Calculated properties

Crystal, System, Theory, Average Born effective charge of Ta [e], Average Born effective charge of Hf [e], Average Born effective charge of Zr [e], Average Born effective charge of Ca [e], Average Born effective charge of O [e]
Pca2₁ Hf0.5Zr0.5O2 with Ca on 6.25% and Ta on 12.5% of the cation sites, "stress-free, one quasi-random Hf13Zr13Ta4Ca2O64 cell", r2SCAN+rVV10, 6.20, 5.28, 5.34, 2.58, -2.62